| crystal | space group | case | functional | remark | result |
|---|---|---|---|---|---|
| Zr₂CoGa | P2₁/m | - | r²SCAN | - | formation energy -0.45 eV per atom |
| A15 V₃Ge | Pm3̄n | - | OFR2 | - | density of states within about 0.4 eV of the Fermi level 1.239 states/eV per atom |
| Pd₅CuAl₆ | P2/m | neutral O in an interstitial position, 24-atom cell, from the pure elements | MACE-MPA-0 (machine-learned potential) | - | formation energy -1.49 eV |
| SrAu2Ge2 | P4/nmm | (110) surface, 6.7 Å film | HSE | - | density of states within about 0.2 eV of the Fermi level 0.466 states/eV per atom |
| MgMnZn₄Se₆ | P6̄ | - | HSE | - | theoretical band gap 1.06 eV |
| Mg3La3Pd2In | P-62m | (10-10) surface, 19.6 Å film | HSE | doubtful: it includes the strain energy of another functional's geometry | surface energy 0.98 J/m² |
| Sc₂SnAs | R3̄m | neutral Sc antisite on the As site, 28-atom cell, from the pure elements | r²SCAN | - | formation energy 6.17 eV |
| NiCu₃(001) slab | Pmmn | 17.2 Å film | GGA-PBEsol | - | surface energy 1.82 J/m² |
| BaNi₂Si(101̄0) slab | R3̄m | 11.6 Å film | GGA-PBEsol | - | work function 3.24 eV |
| Mg₁₄InBi | P4/mmm | neutral In antisite on the Mg site (site 3 of 5), 32-atom cell, from the pure elements | GGA-PBEsol | - | formation energy 0.01 eV |
| CaNb6Sn6 | P6/mmm | Al substituting for Sn (site 2 of 3), 1 in 18 | GGA-PBEsol | - | substitution energy 0.58 eV |
| Cs₂OsO₂Cl₄(100) slab | I4/mmm | 14.4 Å film | r2SCAN+rVV10 | - | ionization potential 6.09 eV |